{"compound": "CH₂CHCH₂* + O* → CH₂CHCH* + OH* on Ru(0001)", "method": "harmonic transition-state theory on optB88-vdW//rev-vdW-DF2", "remark": "the same calculation in rev-vdW-DF2 missed its lab check on barriers", "log10(kf/s⁻¹) at 200 °C, per site at unit coverages": -1.9, "log10(kf/s⁻¹) at 300 °C, per site at unit coverages": 0.7, "log10(kf/s⁻¹) at 400 °C, per site at unit coverages": 2.6, "log10 of the backward rate constant in site⁻¹ s⁻¹ at 300 °C and unit coverages": 4.3}
{"compound": "the reaction Ta((CH3)3CN)(N(CH3)2)2(NH)* → Ta((CH3)3CN)(N(CH3)2)2* + NH* on N-terminated ε-TaN(10-11)", "method": "harmonic transition-state theory on optB88-vdW//rev-vdW-DF2", "remark": "the same calculation in rev-vdW-DF2 missed its lab check on barriers", "log10 of the forward rate constant in s⁻¹ at 200 °C": 4.7, "log10 of the forward rate constant in s⁻¹ at 300 °C": 6.0, "log10 of the forward rate constant in s⁻¹ at 400 °C": 6.8, "log10 of the backward rate constant in site⁻¹ s⁻¹ at 300 °C and unit coverages": -4.2}